Compound & Symmetry & System & Method & Remark & Solute-vacancy binding energy (positive if they attract) [eV] \\
\hline
VN (vanadium nitride) & P$\bar{6}$m2 & vacancy-mediated migration of Sc, replacing vanadium, with a vanadium-site vacancy as its partner & optB86b-vdW on r2SCAN geometries & not checked against measurements; a structure wasn't relaxed in its final electronic state & 0.66 \\
NbB2 & P6/mmm & Bi migration by the vacancy mechanism, on Nb's site, paired with a vacancy of Nb & r2SCAN & not checked against measurements; the ideal crystal is unstable in this method & 0.43 \\
TaN (tantalum nitride) & P$\bar{6}$m2 & vacancy-mediated migration of Fe, replacing nitrogen, with a nitrogen-site vacancy as its partner & RPBE on r2SCAN geometries & not checked against measurements; may not be converged with the cell's size & 2.48 \\
Mo$_2$C (molybdenum carbide) & Pbcn & vacancy-mediated migration of Ag, substituting for Mo, with an Mo vacancy partner, cell setting a < c < b & optB86b-vdW on r2SCAN geometries & not checked against measurements & 0.48 \\
Nb$_2$N (niobium nitride) & P$\bar{3}$1m & vacancy-mediated migration of Pt, replacing niobium, with a niobium-site vacancy as its partner & optB86b-vdW on r2SCAN geometries & not checked against measurements & 0.29 \\
IrO$_2$ (iridium oxide) & P4$_2$/mnm & vacancy-mediated migration of Li, replacing iridium, with an iridium-site vacancy as its partner & optB86b-vdW on r2SCAN geometries & not checked against measurements; a structure wasn't relaxed in its final electronic state & 0.02 \\
NbAl$_3$ intermetallic & I4/mmm & vacancy-mediated migration of Mg, replacing aluminum, with an aluminum-site vacancy as its partner & RPBE on r2SCAN geometries & not checked against measurements & -0.05 \\
Ti$_2$CN & I4$_1$/amd & vacancy-mediated migration of Na, ordered compound, not a random alloy, X_Ti–V_Ti pair (X = migrating atom) & r2SCAN & not checked against measurements & -0.07 \\
ScAl intermetallic & Pm$\bar{3}$m & vacancy-mediated migration of Re, replacing aluminum, with an aluminum-site vacancy as its partner & optB86b-vdW on r2SCAN geometries & not checked against measurements & -0.04 \\
NbSi$_2$ (niobium silicide) & P6$_2$22 & vacancy-mediated migration of Ni, replacing silicon, with a silicon-site vacancy as its partner & r2SCAN & not checked against measurements & 0.06 \\
RhSi & Pnma & Pt migration by the vacancy mechanism, on Si's site, paired with a vacancy of Si, axes b < a < c & PBEsol on r2SCAN geometries & not checked against measurements & 0.39 \\
Mo$_3$Al intermetallic & Pm$\bar{3}$n & vacancy-mediated migration of Cd, replacing molybdenum, with a molybdenum-site vacancy as its partner & optB86b-vdW on r2SCAN geometries & not checked against measurements & 1.56 \\